Simulation summary

When a (11-20) slab of AlGaNP [P3m1] (7.0 Å film) is calculated with optB86b-vdW (remark: doubtful: it includes the strain energy of another functional's geometry), the surface energy per unit area is 0.6 J/m2. We ran SevenNet-l3i5 (machine-learned potential) on a (0 1 0) slab of As2CrMn [Pmc21] (12.2 Å film) and found that its surface energy per unit area is 1.6 J/m2. We ran PET-OMAD-S (machine-learned potential) on a (11-20) slab of α-germanium telluride (10.4 Å film) and found that its surface energy per unit area is 0.5 J/m2. We ran DFT (r2SCAN) on a (0 1 0) slab of AlAsIn2P2 [Cm] (4.1 Å film) and found that its surface energy per unit area is 0.6 J/m2. When a (10-10) slab of CGaTa2 MAX phase (13.4 Å film) is calculated with DFT-PBEsol, the surface energy per unit area is 3.1 J/m2. We ran DFT-PBE on a (0 1 0) slab of CSZr [C2/m] (7.2 Å film) and found that its surface energy per unit area is 1.2 J/m2. We ran PET-OMat-S (machine-learned potential) on a (11-20) slab of AlGaO3 [R3c] (7.3 Å film) and found that its surface energy per unit area is 1.5 J/m2. We ran DFT (r2SCAN) on a (1 1 0) slab of NiW [P4/mmm] (9.3 Å film) and found that its surface energy per unit area is 3.0 J/m2. When a (11-20) slab of CIn2O [P3m1] (5.5 Å film) is calculated with DFT-PBE, the surface energy per unit area is 0.9 J/m2. When a (11-20) slab of AlAs3GaIn [P3m1] (4.2 Å film) is calculated with DFT (LDA) (remark: doubtful: it includes the strain energy of another functional's geometry), the surface energy per unit area is 0.6 J/m2. When a (0 0 1) slab of cubic ruthenium ditelluride (9.6 Å film) is calculated with DFT-PBEsol, the surface energy per unit area is 1.0 J/m2. When a (11-20) slab of Mg2SSe [R-3m] (3.8 Å film) is calculated with DFT-PBEsol, the surface energy per unit area is 0.7 J/m2. When a (10-10) slab of MoPZr [P-62m] (6.0 Å film) is calculated with DFT-PBE (remark: doubtful: it includes the strain energy of another functional's geometry), the surface energy per unit area is 2.3 J/m2. When a (10-10) slab of wurtzite beryllium oxide (14.0 Å film) is calculated with MACE-MPA-0 (machine-learned potential), the surface energy per unit area is 1.4 J/m2. We ran PET-MAD-S 1.6 (machine-learned potential) on a (1 0 0) slab of CGe3Si2 [Imm2] (3.6 Å film) and found that its surface energy per unit area is 1.0 J/m2. We ran DFT-PBEsol on the (100) surface of LaYSi [I4/mmm] (4.4 Å film) and found that its surface energy per unit area is 0.9 J/m2. When a (1 0 0) slab of dicobalt carbide [Pnnm] (10.8 Å film) is calculated with PET-OMat-S (machine-learned potential), the surface energy per unit area is 2.3 J/m2. We ran SevenNet-0 (machine-learned potential) on the (010) surface of BaZnF4 [Cmc21] (21.8 Å film) and found that its surface energy per unit area is 0.3 J/m2. When a (0 0 1) slab of β-antimony tetroxide [C2/c] (11.8 Å film) is calculated with DFT-PBEsol, the surface energy per unit area is 1.2 J/m2. When the (0001) surface of hcp Rh [P63/mmc] (6.6 Å film) is calculated with DFT (LDA) (remark: doubtful: it includes the strain energy of another functional's geometry), the surface energy per unit area is 2.7 J/m2. When a (0001) slab of Al2Mg [P-3m1] (7.2 Å film) is calculated with DFT (LDA) (remark: doubtful: it includes the strain energy of another functional's geometry), the surface energy per unit area is 1.1 J/m2. We ran DFT (r2SCAN) on a (0 0 1) slab of α-cristobalite silica [P41212] (10.7 Å film) (remark: doubtful: it includes the strain energy of another functional's geometry) and found that its surface energy per unit area is 2.2 J/m2. In experiments on SiO2 (amorphous), the mean surface energy is 0.259 J/m² (296 K, heat of solution). We ran DFT-PBE on the (110) surface of KF [Fm-3m] (16.9 Å film) (remark: doubtful: it includes the strain energy of another functional's geometry) and found that its surface energy per unit area is 0.4 J/m2. We ran PET-OMAD-S (machine-learned potential) on a (1 1 0) slab of rock-salt scandium nitride (7.9 Å film) and found that its surface energy per unit area is 3.0 J/m2.